When Ca2Fe3B5 in C2 is calculated with r2SCAN meta-GGA, the PDOS(E_F) of calcium 3d orbitals per eV per atom of Ca is 0.15, the PDOS(E_F) of iron 3d orbitals per eV per atom of Fe is 0.44 and the PDOS(E_F) of boron 2p orbitals per eV per atom of B is 0.082.